First-principles data

| Compound | Case | Theory | Remark | Result |
|---|---|---|---|---|
| (22-45) boundary between twin-related grains of WC-type TaN | - | LDA + Landauer transport | the same calculation in r2SCAN missed its lab check on pure metals' clean boundaries; a lower structure may exist; sensitive to the cell, as the crystal has few channels; its magnetic state is unsure | resistance–area product (RA) 59.3 fΩ m²; electron reflection coefficient R (mean) 69.9 %; Landauer conductance per unit area 0.01180 ×10¹⁵ S/m² |
| fcc Ag(111) / bcc W(110) junction | listed bottom to top, 14:15 surface-cell match, strain ≤ 1.6%, close-packed rows parallel | PBEsol + spin-orbit coupling + Landauer transport | the same calculation in r2SCAN missed its lab check; an idealized interface | resistance–area product (RA) 3.41 fΩ m²; mean electron reflection probability for incidence from the lower Ag 75.1 %; average probability that an electron coming from the upper W is reflected 71.5 %; Landauer conductance per unit area 0.2148 ×10¹⁵ S/m² |